Calculations on Sn2HfS4Se2 (C2/m, No. 12) with HSE06+D3 yield a computed smallest direct gap of 1.547 eV.
With r²SCAN, we obtain for Mg4SrO5 (C2/m, No. 12) a computed smallest direct gap of 4.129 eV.
Calculations on Sn2ZrS4Se2 (Cm, No. 8) ([010] axis strained by +2.4%, remaining dimensions unchanged) with r²SCAN+D3(BJ) yield a computed smallest direct gap of 1.057 eV.
Calculations on AgLa2As2O (C2/m, No. 12) with HSE06 yield a computed smallest direct gap of 0.507 eV.
Calculations on C34H16 (P21/c, No. 14) with HSE06+D3 yield a computed smallest direct gap of 2.043 eV.
Calculations on Al4BP5 (I-4m2, No. 119) with PBEsol yield a computed smallest direct gap of 0.871 eV.
Calculations on Ga3In5Se7S (P3m1, No. 156) (pressure: 1 GPa) with HSE06+D3 yield a computed smallest direct gap of 1.286 eV.
With HSE06, we obtain for In2TeS (Ima2) (+2.4% biaxial strain in the (001) plane, other dimensions held) a computed smallest direct gap of 0.611 eV.
Calculations on ZrPtSSe3 (Pm) with LDA yield a computed smallest direct gap of 0.439 eV.
With WC, we obtain for H8N2ClF (F-43m) a computed smallest direct gap of 5.410 eV.
Calculations on Al2GaS3 (C2/m) with revM06 yield a computed smallest direct gap of 4.149 eV.
Calculations on RbKInP (P63mc) (on the lattice of RbKNaP) with sX-LDA yield a computed smallest direct gap of 0.604 eV.
With B1WC, we obtain for Be3MgSe4 (P-43m, No. 215) a computed smallest direct gap of 3.566 eV.
With MS-B86bl, we obtain for PbNiLuLi (F-43m, No. 216) (+1.5% (001) biaxial strain) a computed smallest direct gap of 0.794 eV.
Calculations on Ga5ScB2N8 (P3m1, No. 156) (constrained to the ScAl5B2N8 lattice) with r²SCANh yield a computed smallest direct gap of 3.653 eV.
As measured, ZnS (phase not stated) has a shear modulus of 33 GPa (ceramic, 293 K, polycrystal average computed from measured single-crystal data). As measured, ZnS (sphalerite, F-43m) has a band gap of 3.6 eV (at Γ). As measured, ZnS (zincblende, F-43m) has a Young's modulus of 75 GPa. Calculations on B1 ZnS with HSE06 yield a computed smallest direct gap of 3.408 eV, a Hill shear modulus of 52.68 GPa, a VRH Young's modulus of 133.5 GPa, an elastic constant C11 of 152.4 GPa, an elastic constant C12 of 67.09 GPa and an elastic constant C44 of 60.68 GPa.
With HSE06, we obtain for Tl2SCl4Br2 (I4/mmm) (on the lattice of Tl2SeCl4Br2) a computed smallest direct gap of 2.914 eV.
Calculations on Ga3PAs2 (I-4m2, No. 119) with evGW0@r²SCAN yield a computed smallest direct gap of 2.023 eV.
With optB86b-vdW, we obtain for alpha-NbO2 a computed smallest direct gap of 0.480 eV.
With HSE06+D3, we obtain for C4H5N3O2 (P1, No. 1) (-1.5% [100] uniaxial strain) a computed smallest direct gap of 3.408 eV and a directional harmonic mean hole mass ⟨1/mh*⟩⁻¹ of 1.771 m_e.
With HSE06+D3, we obtain for C8H2F4Se4 (C2/m, No. 12) (pressure: 4.5 GPa) a computed smallest direct gap of 2.181 eV.
Calculations on AlKSe2 (I4/mcm, No. 140) (+2.4% (001) biaxial strain) with B3LYP yield a computed smallest direct gap of 4.334 eV and a median of the optical transition energies of 7.396 eV.
With TASK, we obtain for AlSc4AgSe8 (P-42m, No. 111) a computed smallest direct gap of 2.534 eV.
With HSE06, we obtain for Sc4C3 (I-43d, No. 220) (-1.6% (110) biaxial strain) a computed smallest direct gap of 0.932 eV, an E_strained − E_unstrained of 5.574 meV per atom and a ⟨σ∥⟩ (tension positive) of -4.200 GPa.